Calculated properties

* ordered AlAs<sub>0.5</sub>P<sub>0.5</sub> in P-4m2, (100) surface plane, outermost layer AlP, subsurface AlAs, from the bulk band edges: HSE06 ionization potential 5.90 eV
* Gd2ZnO4 in C2/m, (311) surface, ending in Gd2ZnO over 3 O, from the bulk band edges: r2SCAN ionization potential 5.09 eV
* NaAlF<sub>4</sub> (sodium aluminum tetrafluoride) in Cmcm, (100) surface plane, outermost layer NaAlF<sub>4</sub>, subsurface NaAlF<sub>4</sub>, from the bulk band edges: r2SCAN ionization potential 8.46 eV
* MgHg2Te3 in Cc, (33-1) surface, ending in MgHg2Te3 over MgHg2Te3, from the bulk band edges: r²SCAN+rVV10 ionization potential 5.40 eV
* Cu2 S2 Se2 Si1 Zn1 in C2, (001) surface plane, outermost layer a half-occupied layer of Zn, subsurface Se, from the bulk band edges: HSE06 ionization potential 5.77 eV
* Ca3 O7 Sn2 in Cmc2<sub>1</sub>, (110) surface plane, outermost layer O (out of CaO), subsurface Ca (out of CaO) and SnO<sub>2</sub>, from the bulk band edges: r2SCAN ionization potential 6.37 eV
* ordered Hf<sub>0.75</sub>Zr<sub>0.25</sub>O<sub>2</sub> in I-42m, (114) surface plane, outermost layer a half-occupied layer of O, subsurface a half-occupied layer of O and HfZr, from the bulk band edges: r2SCAN ionization potential 8.30 eV
* Li1 O6 Ru1 Sr3 in R-3c, (11-20) surface plane, outermost layer 2 Sr, subsurface 2 O, from the bulk band edges: r2SCAN ionization potential 3.22 eV
* chalcopyrite BeSiP<sub>2</sub>, (110) surface plane, outermost layer BeSiP<sub>2</sub>, subsurface BeSiP<sub>2</sub>, from the bulk band edges: r2SCAN ionization potential 5.76 eV
* ordered In<sub>0.5</sub>Al<sub>0.5</sub>Cl<sub>2</sub> in Pnma, (001) surface plane, outermost layer Cl, subsurface Cl and 2 Cl, from the bulk band edges: HSE06 ionization potential 7.66 eV
* Co5 Sb5 V4 in I-4, (312) surface plane, outermost layer Co, subsurface CoSb, from the bulk band edges: r2SCAN ionization potential 4.89 eV
* KBi2CuS4 in Cmc21, (110) surface, ending in S over K, from the bulk band edges: HSE06 ionization potential 5.16 eV
* spinel CuAl<sub>5</sub>S<sub>8</sub>, (110) surface plane, outermost layer S (out of AlS<sub>2</sub>), subsurface AlS (out of AlS<sub>2</sub>) and CuAl<sub>3</sub>S<sub>4</sub>, from the bulk band edges: HSE06 ionization potential 6.43 eV
* ordered Ga<sub>0.25</sub>Al<sub>0.75</sub>N in Pmn2<sub>1</sub>, (010) surface plane, outermost layer GaAlN<sub>2</sub>, subsurface Al<sub>2</sub>N<sub>2</sub>, from the bulk band edges: r2SCAN ionization potential 6.23 eV
* La1 Mn1 N2 in Pmmn, (001) surface plane, outermost layer N, subsurface La, from the bulk band edges: HSE06 ionization potential 3.25 eV
* ordered PbZr<sub>0.25</sub>Ti<sub>0.75</sub>O<sub>3</sub> in I4mm, (110) surface plane, outermost layer a half-occupied layer of O, subsurface Pb<sub>2</sub>ZrTiO<sub>2</sub>, from the bulk band edges: HSE06 ionization potential 5.79 eV
* MoO<sub>2</sub>(NO<sub>3</sub>)<sub>2</sub> (dioxomolybdenum(VI) nitrate) in P2<sub>1</sub>/c, (100) surface plane, outermost layer O, subsurface ON, from the bulk band edges: HSE06 ionization potential 9.57 eV
* Ag3 Bi1 S6 Y2 in C2/m, (100) surface plane, outermost layer AgBiS<sub>2</sub>, subsurface YAgS<sub>2</sub>, from the bulk band edges: HSE06 ionization potential 5.34 eV
* rock-salt PbTe in Fm-3m, (100) surface, ending in PbTe over PbTe, from the bulk band edges: r²SCAN+rVV10 ionization potential 4.83 eV; vs experiment: PbTe (Fm-3m): ionisation energy = 5 eV (sum of gap and electron affinity)
* double perovskite Sr<sub>2</sub>GdSbO<sub>6</sub>, (001) surface plane, outermost layer 2 O, subsurface GdSb, from the bulk band edges: r2SCAN ionization potential 5.68 eV
* Ga1 N1 O1 Zn1 in Pca2<sub>1</sub>, (100) surface plane, outermost layer Ga1 N1 O1 Zn1, subsurface Ga1 N1 O1 Zn1, from the bulk band edges: HSE06 ionization potential 6.60 eV
* Ca3BN3 in P4/mmm, (100) surface, ending in half a plane of Ca2N over CaBN2, from the bulk band edges: r2SCAN (remark: The ionisation energy lies outside the usual range, so it may be wrong) ionization potential 1.73 eV
* B1 O2 Se1 Y1 in Cmc2<sub>1</sub>, (110) surface plane, outermost layer Se, subsurface Y, from the bulk band edges: r2SCAN ionization potential 5.55 eV
* Zn2SnSiAs4 in I-42m, (110) surface, ending in half a plane of Zn over As, from the bulk band edges: HSE06 ionization potential 4.92 eV
* ordered Mg<sub>0.125</sub>Zn<sub>0.875</sub>O in Cm, (001) surface plane, outermost layer Zn<sub>2</sub>O<sub>2</sub>, subsurface Zn<sub>2</sub>O<sub>2</sub> and Zn<sub>2</sub>O<sub>2</sub>, from the bulk band edges: r2SCAN ionization potential 6.33 eV
* pre-perovskite lead(II) titanate, (100) surface plane, outermost layer Pb (out of PbO), subsurface O, O, O (out of PbO) and PbTi, from the bulk band edges: r2SCAN ionization potential 5.22 eV; vs experiment: PbTiO3 (P4mm): ionisation energy = 6.9 eV (valence band maximum relative to vacuum)
* Gd1 H2 N1 O5 in P2<sub>1</sub>, (10-1) surface plane, outermost layer 2 O, subsurface H, from the bulk band edges: r²SCAN+rVV10 ionization potential 7.20 eV
* Ag2 Hg1 S4 Si1 in Pmn2<sub>1</sub>, (120) surface plane, outermost layer Ag, subsurface S, Hg (out of HgS), S (out of HgS) and S, from the bulk band edges: HSE06 ionization potential 5.95 eV
* Ca1 F6 Mg2 in C2/m, (010) surface plane, outermost layer Ca1 F6 Mg2, subsurface Ca1 F6 Mg2, from the bulk band edges: HSE06 ionization potential 9.78 eV
* SrSiO<sub>3</sub> (strontium metasilicate) in P-1, (001) surface plane, outermost layer 2 O, subsurface O, from the bulk band edges: r2SCAN ionization potential 5.97 eV
* skutterudite iridium triphosphide, (310) surface plane, outermost layer P, subsurface 2 P, 2 P (out of 3 P) and 2 Ir, from the bulk band edges: r2SCAN ionization potential 4.49 eV
* ordered In<sub>0.75</sub>Al<sub>0.25</sub>P in P-43m, (110) surface plane, outermost layer P, subsurface 2 In, from the bulk band edges: HSE06 ionization potential 5.73 eV